Simulation summary

IrCoBaP$_{2}$ [#119] by r2SCAN => permittivity at 633 nm (ε1) -0.08, permittivity at 633 nm (ε2) 12
Sn$_{3}$In$_{2}$Sr$_{3}$ [#63] by r2SCAN => permittivity at 633 nm (ε1) 9.9, permittivity at 633 nm (ε2) 25
MgNi3Si2 [P63/mmc] by r2SCAN => permittivity at 633 nm (ε1) -5.0, permittivity at 633 nm (ε2) 14
GaCuLa [#12] by r2SCAN => permittivity at 633 nm (ε1) 2.1, permittivity at 633 nm (ε2) 20
AlGaCu$_{2}$Ca [#44] by r2SCAN => permittivity at 633 nm (ε1) -12, permittivity at 633 nm (ε2) 9.6
Ga$_{5}$Ru$_{6}$Sb [#71] by r2SCAN => permittivity at 633 nm (ε1) 6.9, permittivity at 633 nm (ε2) 8.2
Ga$_{8}$Ni$_{4}$Sc [#139] by r2SCAN => permittivity at 633 nm (ε1) 2.0, permittivity at 633 nm (ε2) 18
AlAuFe$_{2}$ [#99] by r2SCAN => permittivity at 633 nm (ε1) -2.4, permittivity at 633 nm (ε2) 18
TaNb2Ru [P4/mmm] by r2SCAN => permittivity at 633 nm (ε1) -10, permittivity at 633 nm (ε2) 50
InPd$_{4}$Y$_{2}$Ge$_{3}$ [#115] by r2SCAN => permittivity at 633 nm (ε1) -6.5, permittivity at 633 nm (ε2) 12
Rh6Ir2Zn [C2/m] by r2SCAN => permittivity at 633 nm (ε1) -30, permittivity at 633 nm (ε2) 34
Bi$_{2}$PtPd$_{3}$ [#71] by r2SCAN => permittivity at 633 nm (ε1) -9.9, permittivity at 633 nm (ε2) 29
RhMo$_{4}$Zr$_{9}$ [#194] by r2SCAN => permittivity at 633 nm (ε1) -4.9, permittivity at 633 nm (ε2) 28
ordered Ba$_{0.75}$Ca$_{0.25}$Pt$_{2}$ [#160] by r2SCAN => permittivity at 633 nm (ε1) 1.1, permittivity at 633 nm (ε2) 29
Mg2Pd7Sb2 [Imm2] by r2SCAN => permittivity at 633 nm (ε1) -6.7, permittivity at 633 nm (ε2) 16
La3Rh7Sn2 [R-3m] by r2SCAN => permittivity at 633 nm (ε1) -4.4, permittivity at 633 nm (ε2) 24